Computed values

Calculations on the initial uptake of tricarbonyl(trimethylenemethane)ruthenium after the inhibitor aniline (100 Pa; a full layer wherever it stays) on uncovered Ru(0001) compared with a SiOCH surrogate, methylated amorphous SiO2 carrying 2.8 Si-bound CH3 and 1.4 OH per nm² (precursor supplied at 10 Pa) with transition-state theory on r2SCAN+rVV10 (no better than guessing on published processes) (remark: this method missed its lab check on sticking probabilities; first steps on ideal surfaces, not a film's selectivity; one patch of a glass that a learned potential made; the limits are for a further step that takes 1 s or no time; the slab may have a lower form; this approach missed its lab check on selectivity; uptake on Ru(0001) may be too high; uptake on SiOCH is rough) yield a minimum log10 ratio of the uptake rate on Ru(0001) to that on SiOCH at 250 °C of 9.7, a minimum log10 ratio of the uptake rate on Ru(0001) to that on SiOCH at 350 °C of 8.9, an upper bound for the uptake rate on Ru(0001) relative to that on SiOCH, as log10, at 250 °C of 11.1 and an upper bound for the uptake rate on Ru(0001) relative to that on SiOCH, as log10, at 350 °C of 12.2.